DFT results

compound	system	functional	remark	height z (z = 0 at the top heavy atom of the adsorbate-free surface) [Å]
uncovered (100) face of Si₀.₅Ge₀.₅, reconstructed into asymmetric dimers with primitive (2×2) periodicity	Cl atom (in Cl5Si2; bonded to Si; Cl-Si 2.07 Å; one of 4 alike) of reacted Si2Cl6 (split into Cl5Si2 (on Ge) and Cl (on Si)), coverage 0.82 per nm²	r2SCAN+rVV10	one random arrangement of the alloy; other products may be lower	1.4
bare β-Ga₂O₃ (010) surface	F atom (in F4Mo; bonded to Mo, and to Ga of the surface; F-Mo 1.99 Å, F-surface Ga 1.94 Å) of reacted MoF6 (split into F4Mo (on Ga and O) and 2 × F (on Ga)), coverage 0.73 per nm²	r2SCAN+rVV10	the surface is metastable, as it has a lower form; other products may be lower	1.2
hydroxylated monoclinic HfO₂ (1̄11) facet with 2.3 terminal OH and 2.3 μ-OH groups per nm²	N atom (in C12H30N4W; bonded to 2 C and W, and to Hf of the surface; N-C 1.47 Å, N-W 2.14 Å, N-surface Hf 2.43 Å) of reacted W(NtBu)2(NMe2)2 (turned into C12H31N4OW (with OH from the slab, on Hf and O)), coverage 0.57 per nm²	r2SCAN+rVV10	other products may be lower	0.4
hydroxylated monoclinic ZrO₂(001) surface (7.5 bridging OH/nm²)	Zr atom (in C9H17N2Zr; bonded to 2 N and 5 C, and to 3 O of the surface) of the adsorbed product of the step O-H* + ZrCp(NMe2)3 → O-Zr(C5H5)(NMe2)2* + HNMe2, coverage 0.93 per nm²	r2SCAN+rVV10	the product may have lower forms	1.3
amorphous Al2O3 with 7.2 F per nm²	C atom (bonded to 2 F and C; C-F 1.30 Å, C-C 1.33 Å) of intact adsorbed hexafluorobutadiene, coverage 0.90 per nm²	r2SCAN+rVV10	one small patch, and a learned potential made the glass; the surface is metastable, as it has a lower form	1.6
bare Cu(100)	Cl atom (in Cl5Si2; bonded to Si, and to Cu of the surface; Cl-Si 2.17 Å, Cl-surface Cu 2.55 Å) of reacted Si2Cl6 (split into Cl5Si2 (on Cu) and Cl (on Cu)), coverage 0.99 per nm²	r2SCAN+rVV10	other products may be lower	2.6
bare β-Si3N4(0001)	F atom (in F2S; bonded to S; F-S 1.57 Å) of reacted SF6 (split into F2S (on N) and 4 × F (on Si)), coverage 0.67 per nm²	r2SCAN+rVV10	the surface is metastable, as it has a lower form; other products may be lower	1.6
bare TiN (100) substrate	O atom (bonded to C and Si, and to Ti of the surface; O-C 1.42 Å, O-Si 1.71 Å, O-surface Ti 2.27 Å) of intact adsorbed Si(nPr)(OMe)3, coverage 0.56 per nm²	r2SCAN+rVV10	-	2.2
clean rutile TiO₂(110)	Cl atom (in Cl3Si; bonded to Si; Cl-Si 2.01 Å; one of 2 alike) of the adsorbed product of the step Si2Cl6 → SiCl3* + SiCl3* (SiCl3 = trichlorosilyl), coverage 0.87 per nm²	r2SCAN+rVV10	the product may have lower forms	2.7
bare AlN (101̄0) substrate	O atom (in C12H10Co2O6; bonded to C, and to Al of the surface; O-C 1.28 Å, O-surface Al 1.88 Å; one of 3 alike) of reacted dicobalt hexacarbonyl tert-butylacetylene (rearranged), coverage 0.59 per nm²	r2SCAN+rVV10	other products may be lower	1.4